DFT results

[r2SCAN+rVV10] Ba6PdN (C2/m, #12), palladium-site lead (Pb(Pd)), x_Pb = 25%: average DOS within approximately ±0.4 eV of the Fermi level = 0.974 states/eV per atom
[HSEsol] Ta3Cr8Ga (P3m1, #156), neutral vacant tantalum site (Va(Ta)) (next to 12 Cr, 3 Ga and 1 Ta), 36 atoms/cell: average DOS within approximately ±0.4 eV of the Fermi level = 0.604 states/eV per atom